First-principles data

formula; system; functional; remark; activation barrier with respect to the separately adsorbed reactants [eV]
the reaction Mo(acac)2* + O* → Mo(acac)* + CH3C(O)2CHC(CH3)O* on Mo(110); acac: acetylacetonate; rev-vdW-DF2; "this method missed its lab check; the saddle has no imaginary mode on a rigid slab; the saddle is only one stage's, and another may be higher; DFT didn't follow the whole path"; 2.91
CH2NC(CH3)NC* + O* -> CHNC(CH3)NC* + OH* on Ru (0001); -; RPBE//rev-vdW-DF2; -; 1.30